First-principles data

the gas-phase ion-pair formation e⁻ + ZnCl(OAc) → Zn(OAc)⁺ + Cl⁻ + e⁻ / PBE0-D3(BJ)//ωB97X-D3(BJ) (remark: not checked against measurements) / 0 K thermochemical threshold energy 8.85 eV
anatase TiO2 with 1 Ti replaced by Hf in a supercell of 8 formula units, relaxed to zero stress, P-42m symmetry / PBEsol (remark: not checked against measurements) / softest optical mode frequency at Γ (24 atoms per cell, LO-TO splitting not included) 57 1/cm / highest zone-centre optical phonon frequency in the 24-atom cell without LO-TO splitting 844 1/cm
non-crystalline SiOₓ of composition x = 1.5 (Si44O66 cell), reaction Si-Si + NH3 → Si-NH2 + H-Si of one molecule with one Si-Si bond, at one 2.42 Å bond picked for a low transition state, with the attacked Si bonded to 2 O and 2 Si, and the leaving Si to 2 O and 2 Si at angles of 102°, 111° and 117° to the bond, with the molecule beside it, before it reacts / r2SCAN+rVV10 (remark: the glass is a bond-switching model) / partial charge of the attacked silicon from Bader analysis 2.14 e / Bader charge on the leaving Si atom 1.61 e / QTAIM charge of the molecule's N atom -1.31 e / Bader charge of the transferred hydrogen 0.44 e
isolated neutral Mn–Pt diatomic system, pair energy minus the sum of the isolated-atom energies, lowest state found / scalar-relativistic CCSD(T) (remark: not checked against measurements; lacks spin-orbit coupling, which matters here) / E_int at R = 1 Å 147.8 eV / E_int at R = 1.1 Å 90.69 eV / E_int at R = 1.2 Å 55.70 eV / E_int at R = 1.3 Å 34.38 eV / E_int at R = 1.4 Å 21.45 eV / E_int at R = 1.5 Å 12.78 eV
F interstitial in amorphous In-Ga-Zn-O (In:Ga:Zn = 2:1:3), charge -1, as a fluoride ion, with F bonded to Zn at 1.95 Å, Zn at 1.96 Å, In at 2.60 Å / r2SCAN (remark: a learned potential made the glass) / maximum harmonic wavenumber ν̃_max of the defect atoms, host held fixed 453 1/cm / Bader charge q_Bader of that F -0.80 e
gaseous W(NH2)2, name: diamidotungsten / r2SCAN-D4//ωB97X-D3(BJ) (remark: a ground state's spin is unsure) / E(triplet) − E(quintet) 0.40 eV
(-111) surface of β-ZrF4, reaction Zr* + 4 F* + 3 Al(CH3)3(g) → Zr vacancy + ZrF(CH3)3(g) + 3 AlF(CH3)2(g) at a top Zr atom (originally bonded to 6 F), 1.80 nm^2 surface supercell / ωB97M-V//r2SCAN+rVV10 (remark: r2SCAN+rVV10 missed its lab check on which materials etch) / net reaction energy per atom removed 3.68 eV
cubic Cu2O (space group Pn-3m, no. 224), Zn_i defect / HSE06 / nearest-neighbour Zn–O distance, charge state +1 2.29 Å / nearest-neighbour Zn–Cu distance, charge state 0 2.41 Å
NiAs-type ScTe (space group P63/mmc, no. 194), at the r2SCAN equilibrium geometry / LAK + Boltzmann transport with a constant mean free path (remark: the same calculation in r2SCAN missed its lab check; without dispersion, so weakly bound layers or chains may lie too far apart; so anisotropic that a polycrystal's value can lie far from the mean) / apparent Hall density at T = 295 K based on the magnitude of the average R_H 3.52 ×10²² cm⁻³ / 295 K Hall mobility per nm of MFP 0.900 cm² V⁻¹ s⁻¹
gaseous Ni(PF3)2⁺, doublet, cation of: bis(trifluorophosphine)nickel / ωB97X-D3(BJ) / Hirshfeld charge q(Ni) 0.27 e / Hirshfeld charge on each trifluorophosphine ligand 0.37 e / net Hirshfeld spin population at the Ni site 0.98 / Hirshfeld spin population on each trifluorophosphine ligand 0.01
orthorhombic HfSi (space group Pnma, no. 62), random distribution of hafnium vacancies, Hf-site fraction 12%, overall site fraction 6.2/100, no phonons, direction-averaged / PBEsol + Kubo-Greenwood (remark: not checked against measurements; spin-orbit coupling, which is left out, would probably raise it) / ρ_res 181 μΩ·cm / concentration-normalised residual resistivity of the defects 29 μΩ cm per % of sites
bare (110) face of NiAl, S atom (bonded to 2 Ni and 2 Al of the surface) of reacted COS (split into CO (on Ni) and S (on Al and Ni)), coverage 1.08 × 10¹⁴ cm⁻² / r2SCAN ΔSCF on r2SCAN+rVV10 geometries (remark: not checked against measurements; other products may be lower) / S 2p3/2 binding energy shift relative to S bonded to C in gas-phase COS (work function of the adsorbate-free surface added) -4.43 eV / initial-state component of the S 2p3/2 binding energy shift with respect to S bound to C in gaseous COS, vacuum-referenced by adding the adsorbate-free surface's work function -0.30 eV / S 2p3/2 core-level shift minus its initial-state part, both relative to S bonded to C in gas-phase COS and with the adsorbate-free surface work function added -4.13 eV
4H-SiC, (C_i + H_i) complex, 4H polytype, charge -1, C1 symmetry, local vibrational mode: the 7th highest of 7 found about its light atoms, in a phonon gap / r2SCAN (remark: its lab check passed, but had no case like this; further local modes may be missing) / change in harmonic wavenumber when the defect's carbon-12 atom is replaced by carbon-13 -3.4 1/cm
L12 AlZr3, at the r2SCAN equilibrium geometry / LAK / ρ₀λ figure of merit in the constant-mean-free-path approximation 14.4 ×10⁻¹⁶ Ω m²
non-crystalline In-Zn oxide of metal composition In:Zn = 2:1, O atom (bonded to 2 In and 1 Zn; 2.92 Å from the defect) at interstitial H (charge -1; as a hydroxyl; nearest metals In at 2.5 Å, In at 2.8 Å, In at 2.8 Å, In at 3.1 Å and In at 3.4 Å) / LAK on r2SCAN geometries (remark: such values missed their lab check; a learned potential made the glass; metals trap two of the electrons, and in HSE06 such forms are almost never as stable as charge +1; includes a lasting rearrangement of the glass) / C_Q(¹⁷O) 4.77 MHz
RuO4 on a fluorinated β-Ga2O3(010) slab with 2.9 terminal and 8.7 bridging F per square nanometre, molecular adsorbate, areal density 0.73 nm⁻² / HSE06-D3//r2SCAN+rVV10 (remark: not checked against measurements; the surface is metastable, as it has a lower form) / adsorption energy (negative if bound) -1.00 eV
Si3Ge in the P-4m2 structure with 0.694% substitution of Si by Al (2.5×10²⁰ cm⁻³), ordered alloy, periodic array of neutral dopants, site beside 2 Si and 2 Ge, at the undoped r2SCAN lattice, site symmetry mm2, no spin-orbit coupling / r2SCAN (remark: the same calculation in HSE06 missed its lab check; another form is close in energy, and other methods may prefer it) / calculated ΔE_g on doping (host-like band edges) -0.037 eV
gaseous SeH(vinyl), name: hydrido(vinyl)selenium / ωB97M-V//ωB97X-D3(BJ) / cation relaxation energy (E_relaxed − E_neutral geometry) -0.10 eV
La-doped t-ZrO2 (P42/nmc) with 6.25% cation substitution, 1.56% charge-compensating and 3.12% uncompensated O vacancies per O site, stress-free, Zr30La2O61 SQS supercell, one configuration / r2SCAN+rVV10 (remark: not checked against measurements) / calculated band gap E_g (counting any defect levels) 1.2 eV
low quartz (SiO2), Hf_Si defect, charge 0, atom: O with 1 Si at 1.61 Å and 1 Hf at 1.92 Å, 1.9 Å from the defect / r2SCAN ΔSCF (remark: such values missed their lab check; r2SCAN's shift here is over 25% off that measured for like bonds) / O 1s core-level shift (CLS) referenced to the ideal bulk crystal -0.95 eV / O 1s BE shift due to initial-state effects, relative to the perfect lattice -0.38 eV / screening contribution to the O 1s binding-energy shift with respect to the pristine crystal -0.57 eV
one H2O molecule on free-standing nanoporous graphene (one C6 ring removed, 6 pore-edge C atoms replaced by N) / HSE06-D3(BJ) on r2SCAN+rVV10 geometries (remark: r2SCAN+rVV10 missed its lab check on the few such cases measured; partly strain, at r2SCAN+rVV10's lattice constant; only a gas that has settled in a well meets a barrier) / permeation TS energy (gas-phase reference) -0.050 eV
SiH4 on hydroxylated h-La2O3(0001) (10.0 OH/nm²), molecular adsorbate, areal density 0.83 nm⁻² / r2SCAN+rVV10 (remark: one of several forms of this termination; the surface is metastable, as it has a lower form) / adsorption-induced deformation energy of the surface 0.35 eV / ΔE_def of the adsorbate 0.65 eV / interaction energy between the deformed adsorbate and the deformed surface -1.39 eV / non-local dispersion part of the adsorption energy -0.18 eV / ZPE change on adsorption 0.07 eV / maximum harmonic frequency of the adsorbate 2100 1/cm
Pca2₁ ZrO2 with 3.12% Ca on cation sites, compensated by vacancies on 1.56% of O sites, on a (001) polar-phase template at -3% epitaxial strain, in its own energetically favored orientation, one Zr31CaO63 quasirandom configuration / HSE06 on r2SCAN+rVV10 geometries (remark: not checked against measurements) / top of the occupied states relative to that of the polar orthorhombic Pca2_1 film, anion-aligned -0.12 eV / CBM position referenced to the CBM of the polar Pca21 film, using anion alignment -0.10 eV
the gas-phase reaction Cu(hfac)2 → Cu(hfac)(CF3) + CF3C(O)CHCO, hfac: hexafluoroacetylacetonate / transition-state theory on r2SCAN-D4//PBE0-D3(BJ) with Lindemann falloff (remark: the same calculation in ωB97M-V missed its lab check on main-group rates; the saddle lies below the separated products; a bond opens before this saddle, over an unknown barrier) / log₁₀ k_ub (s⁻¹), upper bound at T = 300 °C and p(N2) = 100 Pa -5.7
dissociation of adsorbed SiI2N(CH3)2 into SiIN(CH3)2* and I* on Si-terminated TaSi2(10-12) / harmonic transition-state theory on RPBE//rev-vdW-DF2 / log10 k_f(200 °C) in s⁻¹ 8.2 / log10 k_f(300 °C) in s⁻¹ 8.9 / log10 k_f(400 °C) in s⁻¹ 9.5
Ge (Fd-3m) with Tl on 1.56% of the Ge sites (6.8×10²⁰ cm⁻³), periodic array of neutral dopants, at the undoped r2SCAN lattice, no spin-orbit coupling, conduction band edge taken at L / HSE06 on r2SCAN geometries (remark: not checked against measurements) / Fermi level position below the VBM in a rigid-band model of the undoped host with the same number of holes 0.322 eV / DOS(E_F) of the pristine host under equivalent rigid-band hole doping 3.4e+21 per eV per cm³
HfAl2O5 glass, reaction Al-O + H2O → Al-OH + H-O of one molecule with one Al-O bond, one typical reaction site, bond length 1.96 Å, first shell of the attacked Al: 6 O, of the leaving O: 4 Al at 92°, 102° and 166° to the bond / PBE0-D3(BJ) on r2SCAN+rVV10 geometries (remark: a learned potential made the glass; the molecule falls apart with no barrier) / calculated product-state energy gap of the cell at the Gamma point 6.53 eV
gas-phase reaction Mo(O)HBr2 → MoOBr + HBr / r2SCAN-D4//PBE0-D3(BJ) (remark: not checked against measurements; the saddle lies below the separated products; the products need a change of spin) / ΔH‡ (298 K), one step 243.1 kJ/mol
orthorhombic RhSi (space group Pnma, no. 62), V_Rh-V_Si divacancy / r2SCAN (remark: not checked against measurements) / pair binding energy (> 0 is attractive) for Si vacancy and Rh vacancy 0.91 eV
vacancy-compensated In-doped rocksalt ZnO (In on 4.17% and vacancies on 2.08% of all cation sites), stress-free, Zn45In2O48 SQS supercell, one configuration / LDA (remark: not checked against measurements) / a-axis lattice constant 4.228 Å
atomic Cl adsorbed on Ni/Si-terminated NiSi(111) / rev-vdW-DF2 / shortest adsorbate-to-substrate Cl–Si bond distance 2.10 Å
bare β-Si3N4(0001), etch step *NH + HF(g) → F (on 1 Si) + *NH-H (HF splitting its H-F bond; once the site has reacted with 1 HF), 1.50 nm² cell / r2SCAN+rVV10 (remark: not checked against measurements; the surface is metastable, as it has a lower form) / pre-reaction adsorption energy (negative = favorable) -0.62 eV / energy change on forming the product from the separated reactants -2.77 eV